First-principles data

At the DFT-PBE level, diniobium pentoxide (Pmm2, No. 25) (+4.5% biaxial strain in the (001) plane) shows a hole effective mass m_h* harmonically averaged over directions of 1.993 m₀, a strain energy of 48.71 meV/atom and an average in-plane normal stress (+ tensile, − compressive) of 13.44 GPa.